According to r2SCAN+rVV10 + SOC, Pt on N's site in free-standing monolayer h-BN (remark: the conduction band edge is a weakly bound state; such values missed their lab check) has a (0/+) level's depth below the conduction band minimum of 3.81 eV and a (-/0) level's depth below the conduction band minimum of 0.67 eV.